Simulation summary

PBEsol (partly with r²SCAN force constants) + T-matrix and Boltzmann transport gives Ni in an interstitial position in diamond cubic Si (N<sub>defect</sub> = 1E+20 cm-3, zero defect charge) (remark: the same calculation in r2SCAN missed its lab check; rough, as an atom is too loosely held to be harmonic) an average phonon-defect scattering rate at 1 THz due to force-constant changes only of 0.036 ns⁻¹, an average phonon-defect scattering rate at 1.5 THz due to force-constant changes only of 0.22 ns⁻¹, an average phonon-defect scattering rate at 2 THz due to force-constant changes only of 0.92 ns⁻¹, an average phonon-defect scattering rate at 3 THz due to force-constant changes only of 35 ns⁻¹, an average phonon-defect scattering rate at 4 THz due to force-constant changes only of 65 ns⁻¹ and an average phonon-defect scattering rate at 6 THz due to force-constant changes only of 76 ns⁻¹.